Simulation summary

Q: What does G0W0@ωB97X-D3(BJ)//ωB97X-D3(BJ) give for gaseous BCpMe2 (name: (cyclopentadienyl)dimethylborane) (remark: not checked against measurements)?
A: The vertical ionization energy from occupied level 14 (counted from the HOMO, degenerate levels as one) is 22.0 eV, the vertical ionization energy from occupied level 15 (counted from the HOMO, degenerate levels as one) is 22.5 eV, the vertical ionization energy from occupied level 16 (counted from the HOMO, degenerate levels as one) is 23.0 eV and the vertical ionization energy from occupied level 17 (counted from the HOMO, degenerate levels as one) is 26.5 eV.